Calculations on a C atom (in C2H5S; bonded to 2 H, C and S) of reacted EtSH (split into C2H5S (on Rh) and H (on Rh)) on bare Rh(111) (coverage 1.01 per nm²) with r2SCAN+rVV10 (remark: other products may be lower) yield a bond length d(C-H) of 1.09 Å, a d_C-C of 1.51 Å, a bond length d(C-S) of 1.84 Å and a perpendicular height above the outermost heavy atom of the adsorbate-free substrate of 3.4 Å.
Calculations on a C atom (in C2H5O; bonded to 2 H, O and C) of reacted Si(OEt)4 (split into C6H15O3Si (on Mo and O) and C2H5O (on Mo)) on Mo(110)-(2×1) with 0.5 ML of O in threefold hollow sites (adsorbed at a surface density of 0.89 × 10¹⁴ per cm²) with r2SCAN+rVV10 (remark: other products may be lower) yield a bond length d(C-H) of 1.09 Å, a bond length d(C-O) of 1.45 Å, a d_C-C of 1.51 Å and a perpendicular height above the outermost heavy atom of the adsorbate-free substrate of 1.7 Å.
With r2SCAN+rVV10, we obtain for a C atom (bonded to H and 2 C; one of 3 alike) of intact adsorbed pyridine on bare Si0.5Ge0.5(100) in the p(2×2) buckled-dimer reconstruction (adsorbed at a surface density of 0.82 × 10¹⁴ per cm²) (remark: one random arrangement of the alloy) a bond length d(C-H) of 1.08 Å, a minimum C–C bond length of 1.38 Å, a maximum C–C bond length of 1.39 Å and a perpendicular height above the outermost heavy atom of the adsorbate-free substrate of 3.2 Å.
With r2SCAN+rVV10, we obtain for a C atom (in C3H10N, which has no bond to the surface; bonded to 2 H, N and C) of reacted HNEtMe (turned into C3H10N (with H from the slab, with no bond to the surface)) on amorphous SiO2 with 4.1 OH per nm² (coverage 0.69 per nm²) (remark: one small patch, and a learned potential made the glass; the surface is metastable, as it has a lower form; other products may be lower) a bond length d(C-H) of 1.09 Å, a bond length d(C-N) of 1.49 Å, a d_C-C of 1.52 Å and a perpendicular height above the outermost heavy atom of the adsorbate-free substrate of -0.3 Å.
With r2SCAN+rVV10, we obtain for a C atom (in C8H13HfO; bonded to H, 2 C and Hf; one of 4 alike) of the adsorbed product of the step O-H* + Hf(MeCp)2Me(OMe) → O-Hf(MeCp)Me(OMe)* + MeCpH on hydroxylated monoclinic HfO2(-111) surface (2.3 terminal OH/nm², 2.3 bridging OH/nm²) (adsorbed at a surface density of 0.76 × 10¹⁴ per cm²) (remark: the product may have lower forms) a bond length d(C-H) of 1.08 Å, a minimum C–C bond length of 1.41 Å, a maximum C–C bond length of 1.42 Å, a bond length d(C-Hf) of 2.53 Å and a perpendicular height above the outermost heavy atom of the adsorbate-free substrate of 2.9 Å.
With r2SCAN+rVV10, we obtain for a C atom (bonded to H and 2 O, and to N of the surface) of intact adsorbed HCOOH on TaN(100) (cubic, clean, distorted) (adsorbed at a surface density of 0.65 × 10¹⁴ per cm²) (remark: the thin slab distorts; the surface is metastable, as it has a lower form; at best metastable, as a reacted form is lower) a bond length d(C-H) of 1.10 Å, a min. C-O bond distance of 1.33 Å, a length of the longest carbon–oxygen bond of 1.55 Å, a length of the C-N bond to the substrate of 1.46 Å and a perpendicular height above the outermost heavy atom of the adsorbate-free substrate of 1.6 Å.
With r2SCAN+rVV10, we obtain for a C atom (in C3H8N; bonded to 2 H, N and C) of the adsorbed product of the step Si-H* + Hf(NEtMe)4 → Si-NEtMe* + HfH(NEtMe)3 on Si(100)-(2×1), with one H on each dimer atom (coverage 0.85 per nm²) (remark: the product may have lower forms) a bond length d(C-H) of 1.10 Å, a bond length d(C-N) of 1.46 Å, a d_C-C of 1.52 Å and a perpendicular height above the outermost heavy atom of the adsorbate-free substrate of 1.9 Å.
Calculations on a C atom (in C5H5; bonded to H and 2 C; one of 3 alike) of the adsorbed product of the step RuCp2 → Ru(C5H5)* + C5H5* on bare (100) face of TiN (adsorbed at a surface density of 0.86 × 10¹⁴ per cm²) with r2SCAN+rVV10 (remark: the product may have lower forms) yield a bond length d(C-H) of 1.08 Å, a d_C-C of 1.41 Å and a perpendicular height above the outermost heavy atom of the adsorbate-free substrate of 2.6 Å.
Calculations on a C atom (bonded to H, O and 2 C; one of 4 alike) of gaseous tetraisopropoxozirconium (Zr(OiPr)4) (molecule in isolation) with r2SCAN+rVV10 yield a bond length d(C-H) of 1.10 Å, a bond length d(C-O) of 1.40 Å and a d_C-C of 1.52 Å.
With r2SCAN+rVV10, we obtain for a C atom (in C2H5S; bonded to 3 H and C) of the adsorbed product of the step OH* + EtSH → SEt* + H2O on hydroxylated anatase TiO2(001), with 4.7 terminal OH per nm² (coverage 0.78 per nm²) (remark: the real surface's full reconstruction is left out; the product may have lower forms) a bond length d(C-H) of 1.09 Å, a d_C-C of 1.52 Å and a perpendicular height above the outermost heavy atom of the adsorbate-free substrate of 2.4 Å.
With r2SCAN+rVV10, we obtain for a C atom (in C6H5CoO; bonded to H, 2 C and Co; one of 5 alike) of reacted CoCp(CO)2 (split into C6H5CoO (on Ru) and CO (on Ru)) on bare Ru(0001) surface (adsorbed at a surface density of 0.99 × 10¹⁴ per cm²) (remark: other products may be lower) a bond length d(C-H) of 1.08 Å, a minimum C–C bond length of 1.42 Å, a maximum C–C bond length of 1.43 Å, a bond length d(C-Co) of 2.08 Å and a perpendicular height above the outermost heavy atom of the adsorbate-free substrate of 3.4 Å.
With r2SCAN+rVV10, we obtain for a C atom (bonded to H and 2 O) of intact adsorbed HCOOH on amorphous Al2O3 with 7.2 OH groups/nm² (adsorbed at a surface density of 0.90 × 10¹⁴ per cm²) (remark: one small patch, and a learned potential made the glass; the surface is metastable, as it has a lower form; at best metastable, as a reacted form is lower) a bond length d(C-H) of 1.09 Å, a min. C-O bond distance of 1.24 Å, a length of the longest carbon–oxygen bond of 1.29 Å and a perpendicular height above the outermost heavy atom of the adsorbate-free substrate of 0.9 Å.
With r2SCAN+rVV10, we obtain for a C atom (bonded to H and 2 C; one of 4 alike) of intact adsorbed benzotriazole on bare Cu(111) surface (adsorbed at a surface density of 1.14 × 10¹⁴ per cm²) a bond length d(C-H) of 1.08 Å, a minimum C–C bond length of 1.38 Å, a maximum C–C bond length of 1.40 Å and a perpendicular height above the outermost heavy atom of the adsorbate-free substrate of 3.2 Å.
Calculations on a C atom (in CH3AlCl; bonded to 3 H and Al) of reacted AlMe2Cl (split into CH3AlCl (on O) and CH3 (on O)) on bare amorphous InGaZnO4 (coverage 0.86 per nm²) with r2SCAN+rVV10 (remark: one small patch, and a learned potential made the glass; other products may be lower) yield a bond length d(C-H) of 1.09 Å, a bond length d(C-Al) of 1.93 Å and a perpendicular height above the outermost heavy atom of the adsorbate-free substrate of 1.6 Å.
With r2SCAN+rVV10, we obtain for a C atom (in C12H27HfO3; bonded to 3 H and C; one of 9 alike) of the adsorbed product of the step N-H* + Hf(OtBu)4 → N-Hf(OtBu)3* + tBuOH on β-Si3N4(0001) slab terminated by 6.0 NH2 and 6.0 NH per square nanometer of surface (adsorbed at a surface density of 0.67 × 10¹⁴ per cm²) (remark: the product may have lower forms) a bond length d(C-H) of 1.09 Å, a d_C-C of 1.53 Å and a perpendicular height above the outermost heavy atom of the adsorbate-free substrate of 3.6 Å.